| compound | method | remark | result |
|---|---|---|---|
| the gas-phase insertion MoCl4 + SiHCl → Mo(SiHCl2)Cl3 | ωB97X-D3(BJ) | - | Hirshfeld charge on the Mo in the product 0.49 e; Hirshfeld charge on the Si in the product 0.18 e |
| gas-phase addition Mo((CH3)3CN)2(N(CH3)2)2 + BH3 → MoH(BH2NC(CH3)3)((CH3)3CN)(N(CH3)2)2 | ωB97X-D3(BJ) | a species has a lower, rearranged form | Hirshfeld charge on the Mo in the product 0.74 e; Hirshfeld charge on the B in the product 0.08 e |